DFT results

Zn-Al compound Zn$_{2}$Al in I4/mmm, (105) surface plane, slab: large; the study of adsorption in BEEF-vdW (on RPBE's structures); BEEF-vdW ensemble uncertainty in the Cl adsorption energy 0.15 eV; BEEF-vdW ensemble standard deviation of the OH adsorption energy 0.25 eV; BEEF-vdW ensemble uncertainty in the adsorption energy difference between Cl and OH 0.16 eV